Al4Y5 (space group No. 14) / DFT (r2SCAN) / avg. Bader charge (Y): 1.47 e / avg. Bader charge (Al): -1.83 e
ZrEuP2 (space group No. 166) / DFT (r2SCAN) / avg. Bader charge (Eu): 1.42 e / avg. Bader charge (Zr): 1.88 e / avg. Bader charge (P): -1.65 e
RbNbWO6 (space group Imma) / DFT (r2SCAN) / avg. Bader charge (Rb): 0.93 e / avg. Bader charge (Nb): 2.93 e / avg. Bader charge (W): 3.20 e / avg. Bader charge (O): -1.18 e
NiPdSn (space group P21/m) / DFT (r2SCAN) / avg. Bader charge (Ni): -0.15 e / avg. Bader charge (Pd): -0.44 e / avg. Bader charge (Sn): 0.59 e